Calculated properties

Mn3Co7 (#123), (101) face, 7.2 Å thin film / HSE (remark: not the ground state) / highest spin moment of any atom 4.092 μ_B
TaTe2 (tantalum ditelluride) (#160), free-standing 2D crystal, 3-layer stack / r2SCAN+D3(BJ) / electron work function 5.06 eV
K2NaNbSe4 (I-42m) / GGA-PBEsol (remark: without LO-TO splitting) / ω_max(Γ) 304 cm-1
LaInO3 (lanthanum indate) (#11), neutral O monovacancy (site 3 of 3), 30-atom simulation cell / r²SCAN / theoretical max. energy gap near E_F 2.095 eV / theoretical energy of the lowest unoccupied state relative to the highest occupied state 2.095 eV
Co4InS8 (#216) / rMS-RPBEl / average DOS within approximately ±0.4 eV of the Fermi level 0.541 states/eV per atom
PtPdGe4 (R-3m), neutral Pd-on-Pt antisite, 24-atom cell / r²SCAN / average DOS within approximately ±0.4 eV of the Fermi level 0.369 states/eV per atom
Hf2TiS2Se4, Bi on the S site in a sheet, 1 of 6 replaced / r²SCAN / unit-cell edge length a 3.678 Å / lattice constant b 18.97 Å / geometric thickness (center to center of the outermost atoms) 3.684 Å / average of the 3 shortest interatomic distances from the doping site 3.072 Å / per-atom area change ΔA/A_0 -0.293 %
LaAuZn2Ge (#107) / HSE (remark: doubtful: it includes the strain energy of another functional's geometry) / formation energy -0.64 eV per atom
Ti2GeO6 (#136), Bi on the Ti site, 1 of 8 replaced / r²SCAN / energy of substitution 8.04 eV
MgCdZnTe3, thin (010)-oriented layer, ~9 Å thick, indexed on the ordered crystal's axes / HISS / electron affinity (EA) 3.09 eV
ScPd3Au3 (#148), (10-11) face, 11.8 Å thin film / GGA-PBEsol / average DOS within approximately ±0.2 eV of the Fermi level 0.472 states/eV per atom
PtAg3 (#139), (100) face, 6.1 Å thin film / GGA-PBEsol / electron work function 4.77 eV
ordered AlAs0.75Sb0.25 (#156), neutral interstitial Li, 64-site supercell, all Δμ = 0 relative to the elemental phases / GGA-PBEsol / formation energy E_f 0.24 eV
RhCo2Ni (#139), (100) face, 5.4 Å thin film / vdW-DF2 / magnetic moment 1.32 Bohr magnetons per atom
BaRh3Ge2 (#74), Ga on the Ge site, 1 of 12 replaced / GGA-PBEsol / average DOS within approximately ±0.4 eV of the Fermi level 0.423 states/eV per atom
ordered BaInAs0.5P0.5 (#31) / GGA-PBEsol / average DOS within approximately ±0.4 eV of the Fermi level 0.219 states/eV per atom / BaInP–BaInAs mixing energy (Pnma endmembers as reference) 1.985 meV/atom